Calculated properties

r2SCAN+D4 predicts that C<sub>8</sub>H<sub>10</sub>N<sub>14</sub>O<sub>4</sub> (#2) ((001) in-plane biaxial strain of -1%) (remark: doubtful) has a m<sub>e</sub>* of 4.89 mₑ.